1. (301) Pd₈Si surface in I4/mmm, #139: r2SCAN surface energy 1.39 J/m^2
2. (112̄0) Co₅Ni surface in P3̄m1, #164: r2SCAN surface energy 2.44 J/m^2
3. (011) BFe₂Mn surface in Pnma, #62: PBEsol surface energy 3.33 J/m^2
4. BaGa₁₂O₁₉ (barium hexagallate) in P6₃mc, #186, (101̄3)-oriented surface: r2SCAN (remark: may be polar) surface energy 1.82 J/m^2
5. LiFeP₂O₇ (lithium iron(III) diphosphate) in P2₁, #4, (001)-oriented surface: r2SCAN+U surface energy 0.92 J/m^2
6. (311) InTiV₂ surface in Fm3̄m, #225: r2SCAN surface energy 1.78 J/m^2
7. Ni5AlP in P4/mmm, (001) surface, no spin: r2SCAN surface energy 2.23 J/m^2
8. (112̄1) InLaPt surface in P6̄2m, #189: r2SCAN surface energy 0.98 J/m^2
9. PBr₅ (phosphorus(V) bromide) in P4/nmm, #129, (102)-oriented surface: r2SCAN+rVV10 (remark: perhaps lowered by a distortion) surface energy 0.13 J/m^2
10. Cs₂Te (dicesium telluride) in Fm3̄m, #225, (110)-oriented surface: r2SCAN+rVV10 surface energy 0.21 J/m^2
11. (001) C₃MnVY₂ surface in C2/m, #12: r2SCAN surface energy 1.52 J/m^2
12. (12̄0) β-bismuth orthotantalate surface: r2SCAN surface energy 0.81 J/m^2
13. (106) Ta₃W surface in P4/mmm, #123: r2SCAN surface energy 2.81 J/m^2
14. (012) Br₂CuS₂Se₄ surface in P1̄, #2: r2SCAN+rVV10 surface energy 0.27 J/m^2
15. (100) Ca₂S₄Sn surface in Fd3̄m, #227: r2SCAN+rVV10 (remark: perhaps lowered by a distortion) surface energy 0.71 J/m^2
16. CoMnO3 in R-3, (0001) surface: r2SCAN surface energy 1.08 J/m^2